DFT results

At the optB88-vdW//rev-vdW-DF2 level, the reaction HCOOH* → HCO* + OH* on Rh(211) precovered with 1.7 hfac per nm² (1.78 nm² cell, hfac: hexafluoroacetylacetonate) (remark: not checked against measurements; the layer has a lower arrangement that the search missed; the search may have missed a lower arrangement of the layer) shows a reaction energy (each species adsorbed separately) of -0.45 eV.

According to HSE, the Ca–C complex (Ca_Al–C_O) in α-alumina (R-3c) (charge 0, spin 1/2, about C1 symmetry, nucleus: C with 1 O at 1.51 Å, 3 Al at 1.91 to 2.14 Å and 1 Ca at 2.31 Å, part of the defect and with the most spin) (remark: this charge is never the stable one) has a principal ¹³C hyperfine value (smallest in size) of -10.2 MHz, a principal ¹³C hyperfine value (middle in size) of -14.4 MHz, a principal ¹³C hyperfine value (largest in size) of 191 MHz and a core-polarization part of the isotropic ¹³C hyperfine coupling of -76.3 MHz.